Simulation summary

At the r²SCAN level, trigonal Zn6S2Se3Te [#156] (remark: doubtful: it includes the strain energy of another functional's geometry) shows a formation energy of -0.82 eV/atom.

According to PBE, cubic SnSi3Ge4 [#215] has a theoretical smallest direct gap of 0.272 eV.

According to PBE, cubic PZT 50/50 (Pb2ZrTiO6) [#225] has a formation energy of -2.38 eV/atom.

At the PBE level, tetragonal SiGe5N8 [#82] ((001) plane strained biaxially by +1.5%, remaining dimensions unchanged) shows an electron effective mass of 0.23 m_e.

At the PBEsol level, triclinic W3HfSe8 [#1] shows a formation energy of -0.30 eV/atom.

According to GFN1-xTB (tight binding), monoclinic Cu4ClI3 [#8] has a theoretical band gap of 2.23 eV.

At the LDA level, Mo3Mn3IrPt [Pm] shows a shortest distance from Mo to its first shell of neighbours of 2.454 Å and a longest distance from Mo to its first shell of neighbours of 2.884 Å.

At the GFN1-xTB (tight binding) level, monoclinic SiGe [#6] (-1% strain applied along the [001] axis) shows a lowest optical phonon at the zone centre (negative if imaginary) of 55.69 cm⁻¹.

At the PBE level, trigonal Al2ScIn3N6 [#157] shows a theoretical band gap of 1.36 eV.

At the Stillinger-Weber (force field) level, trigonal Zn2Cd4SeS5 [#156] (remark: without LO-TO splitting) shows a highest zone-center phonon of 443 cm-1.

At the PET-OMat-S (machine-learned potential) level, tetragonal Cu6Ca2P5 [#139] ((001) plane strained biaxially by +2%, remaining dimensions unchanged) shows an energy relative to the unstrained cell of 7.447 meV/atom and a mean in-plane stress, positive in tension of 3.751 GPa.

According to rVV10, tetragonal PbSiGe2 [#115] has a formation energy of 0.23 eV/atom.

According to EAM (force field), CoAg4 [P-1] has a volume of 15.9 Å³/atom.

At the HSE06@PBE level, Sn3S2Se [C2/m] shows a theoretical band gap of 0.53 eV.

According to optB88-vdW, rhombohedral lithium hexafluoroarsenate (LiAsF6) [#148] has a volume of 10.9 Å³/atom.

At the r²SCAN level, orthorhombic Hf2ZrPb3O9 [#25] shows an electron effective mass of 0.33 m_e.